Calculated properties

1. C7H10Al3FNO12P3 in P-1: r2SCAN+rVV10 shifted to the HSE06 gap refractive index extrapolated to infinite wavelength 1.58, optical dielectric constant 2.50, index of refraction at 589 nm 1.60, double refraction at long wavelengths 0.117, Δn(589 nm) 0.128, Abbe number 50
2. Ca3EuI8 in R-3m: r2SCAN+rVV10 shifted to the HSE06 gap refractive index extrapolated to infinite wavelength 1.84, optical dielectric constant 3.39, index of refraction at 589 nm 1.88, double refraction at long wavelengths 0.024, Δn(589 nm) 0.030, Abbe number 28
3. CoZr₂S₄ in Cm: r2SCAN shifted to the HSE06 gap refractive index extrapolated to infinite wavelength 3.88, optical dielectric constant 15.0, index of refraction at 589 nm 3.93, double refraction at long wavelengths 0.414, Δn(589 nm) 0.484, photon energy at which the direct absorption coefficient reaches 1 μm⁻¹ 1.05 eV
4. BaCa2OsO6(O2) in P-1: r2SCAN shifted to the HSE06 gap refractive index extrapolated to infinite wavelength 2.60, optical dielectric constant 6.75, index of refraction at 589 nm 3.13, double refraction at long wavelengths 0.127, Δn(589 nm) 0.604, photon energy at which the direct absorption coefficient reaches 1 μm⁻¹ 1.28 eV
5. Ca₄PbPo₅ in I4/mmm: r2SCAN shifted to the HSE06 gap with spin–orbit coupling refractive index extrapolated to infinite wavelength 4.01, optical dielectric constant 16.1, index of refraction at 589 nm 2.69, double refraction at long wavelengths 1.381, Δn(589 nm) 1.490, photon energy at which the direct absorption coefficient reaches 1 μm⁻¹ 0.44 eV
6. Na4IrO4 in I4/m: r2SCAN shifted to the HSE06 gap refractive index extrapolated to infinite wavelength 2.00, optical dielectric constant 3.98, index of refraction at 589 nm 2.18, double refraction at long wavelengths 0.374, Δn(589 nm) 0.519, photon energy at which the direct absorption coefficient reaches 1 μm⁻¹ 2.42 eV
7. Na2CaHfSe4 in P2/m: r2SCAN shifted to the HSE06 gap refractive index extrapolated to infinite wavelength 2.45, optical dielectric constant 6.02, index of refraction at 589 nm 2.67, double refraction at long wavelengths 0.204, Δn(589 nm) 0.276, photon energy at which the direct absorption coefficient reaches 1 μm⁻¹ 1.84 eV
8. KLiWF₆ in C2/c: r2SCAN+U shifted to the HSE06 gap refractive index extrapolated to infinite wavelength 1.47, optical dielectric constant 2.17, index of refraction at 589 nm 1.49, double refraction at long wavelengths 0.019, Δn(589 nm) 0.021, photon energy at which the direct absorption coefficient reaches 1 μm⁻¹ 6.07 eV
9. Cs₂KRhH₆ in Fm3̄m: r2SCAN shifted to the HSE06 gap refractive index extrapolated to infinite wavelength 1.85, optical dielectric constant 3.42, index of refraction at 589 nm 1.90, Abbe number 25, photon energy at which the direct absorption coefficient reaches 1 μm⁻¹ 4.66 eV, theoretical absorption onset energy minus bandgap 0.55 eV
10. SrSiH₆ in R3̄m: r2SCAN shifted to the HSE06 gap refractive index extrapolated to infinite wavelength 1.98, optical dielectric constant 3.94, index of refraction at 589 nm 2.05, double refraction at long wavelengths 0.068, Δn(589 nm) 0.075, Abbe number 22
11. AlVO₄ in P2/c: r2SCAN shifted to the HSE06 gap refractive index extrapolated to infinite wavelength 2.49, optical dielectric constant 6.21, index of refraction at 589 nm 2.69, double refraction at long wavelengths 0.224, Δn(589 nm) 0.325, Abbe number 8.5
12. SmTbO₂Te in I4mm: r2SCAN shifted to the HSE06 gap refractive index extrapolated to infinite wavelength 2.51, optical dielectric constant 6.28, index of refraction at 589 nm 2.68, double refraction at long wavelengths 0.229, Δn(589 nm) 0.328, photon energy at which the direct absorption coefficient reaches 1 μm⁻¹ 2.97 eV